DFT results

When BiSb3S2Te4(010) (Cm) (8.3 Å film) is calculated with LDA, the E_vac − E_CBM is 4.29 eV. We ran PBE+D3(BJ) on a 2D slab of BiSbSeTe2 (remark: doubtful) and found that its E_vac − E_CBM is 4.49 eV. We ran r²SCAN on LiSbTe2(10-10) (P-3m1) (14.8 Å film) and found that its E_vac − E_CBM is 4.05 eV. We ran PBEsol on C-type lutetium pyrosilicate(110) (5.3 Å film) and found that its E_vac − E_CBM is 2.90 eV. We ran PBEsol on a (001) thin film of sodium hexafluoroarsenate (about 8 Å thick (on the ordered crystal's own axes), with Br for the outermost F) and found that its E_vac − E_CBM is 4.48 eV. When a (0001) thin film of alumina (about 13 Å thick, with In for the outermost Al) is calculated with r²SCAN, the E_vac − E_CBM is 2.10 eV. We ran PBEsol on ordered Sc0.5In0.5N(001) (I41/amd) (6.8 Å film) and found that its E_vac − E_CBM is 3.74 eV. We ran PBE+D3(BJ) on a 2D slab of ordered In0.5Ga0.5S (R3m) (2 layers) (remark: doubtful) and found that its E_vac − E_CBM is 4.27 eV. When ordered Si0.5Ge0.5(001) (Pmma) (5.6 Å film, hydrogen-capped) is calculated with HSE06@PBE, the E_vac − E_CBM is 3.07 eV. When germanium(311) (5.2 Å film, hydrogen-capped) is calculated with PBEsol, the E_vac − E_CBM is 3.28 eV. We ran PBE on Ga3P2As(100) (Imm2) (7.8 Å film) and found that its E_vac − E_CBM is 4.08 eV. We ran PBE+D3(BJ) on a (10-10) thin film of cadmium selenide (about 15 Å thick, with Te for the outermost Se) and found that its E_vac − E_CBM is 4.35 eV. We ran HSE06 on the (11-20) surface of B2NP (R3m) (8.7 Å film) and found that its E_vac − E_CBM is 4.17 eV. When KSbSe2(001) (P2/c) (18.8 Å film) is calculated with rev-vdW-DF2, the E_vac − E_CBM is 3.87 eV. When α-cristobalite-like carbon dioxide(100) (10.2 Å film) is calculated with PBE, the E_vac − E_CBM is 4.21 eV. When Al2NP(11-20) (P3m1) (5.2 Å film) is calculated with PBE+D3(BJ), the E_vac − E_CBM is 3.93 eV.